Calculated properties

C<sub>3</sub>SiTiW (space group P3m1, #156)
functional: r2SCAN
DOS near E<sub>F</sub> (about ±0.2 eV): 0.353 states/eV per atom

L12 Ir<sub>3</sub>Ti
functional: optB88-vdW
DOS near E<sub>F</sub> (about ±0.2 eV): 0.687 states/eV per atom
mean Fermi velocity ⟨v<sub>F</sub>⟩: 4.831 10⁵ m/s